Calculated properties

1. tetragonal Al1 Rh6 V1 [P4/mmm, tetragonal], H_i⁰ center, 32-atom cell, from the pure elements: PET-MAD-S 1.6 (machine-learned potential) formation energy E_f 0.14 eV
2. monoclinic Ag1 Ga1 La6 [C2/m, monoclinic], Zn_Ag center, 1 in 4: PBEsol ΔE_sub -0.10 eV
3. BiSb2GaTe6 [Cm], sheet, 3 layers: HSE06+D3 CBM depth below vacuum 4.27 eV
4. stannite Cu2HgGeS4 [I-42m], Ag substituting for Ge, 1 in 5: PBEsol computed energy separation between the highest filled and lowest empty states 0.000 eV
5. wolframite-type gallium orthotantalate, Ir_Ta center, 1 in 4: r2SCAN+rVV10 total spin moment per cell 2 Bohr magnetons, maximum local spin moment 0.920 Bohr magnetons
6. Se1 Te1 Zr1, 2D sheet: HSE06 computed widest band gap in the vicinity of the Fermi level 0.453 eV, computed energy separation between the highest filled and lowest empty states 0.453 eV
7. tetragonal Ru2 Y3 Zn1 [P4/mmm, tetragonal], (101)-oriented surface, 12.9 Å film: WC (remark: doubtful: it includes the strain energy of another functional's geometry) γ_surf 1.88 J/m^2
8. orthorhombic LaCoO3 (lanthanum cobalt oxide) [Pnma, orthorhombic]: HSE06 computed smallest valence-to-conduction band gap at the same k-point 2.665 eV; vs expt.: LaCoO3 (R-3c): band gap 0.3 eV
9. NiCu5 [Amm2], (010) surface, 5.0 Å film: MACE-MPA-0 (machine-learned potential) γ_surf 1.62 J/m^2
10. Sc6IrCo5 [Cmmm]: BEEF-vdW electronic DOS in a window of about ±0.4 eV centered on the Fermi energy 0.501 states/eV per atom, spin polarisation near the Fermi level 15.20 %, maximum local spin moment 0.557 Bohr magnetons
11. monoclinic Cl2 Hg1 O2 Pb2 [C2/m, monoclinic], 2D sheet, 2 layers: HSE03 ionization potential 6.45 eV
12. Fe5Ni3B4 [Amm2]: MACE-MPA-0 (machine-learned potential) B_0 224 GPa
13. Ca2Pt7GaP3 [I-4m2], neutral Pt vacancy (site 3 of 4), 26-atom cell: HSE06 electronic DOS in a window of about ±0.4 eV centered on the Fermi energy 0.278 states/eV per atom
14. W2N3 [P63/mmc], F substituting for N (3-fold site), 1 in 24: r2SCAN+D3(BJ) length of lattice vector a 2.885 angstrom, unit-cell edge length c 15.48 angstrom, ⟨d⟩ from the doped site to its 3 NNs 2.183 angstrom, change in cell volume per atom 0.413 %
15. Mo1 Ta1 W2, (010)-oriented film, about 11 Å thick (on the ordered crystal's own axes), with Nb for the outermost Mo: HSE06 computed electronic band gap 0.00 eV
16. monoclinic Hf2 Ni4 Si4 Zr1 [C2/m, monoclinic], Va_Ni⁰ center, 33-atom cell, from the pure elements: PBEsol formation energy E_f 2.23 eV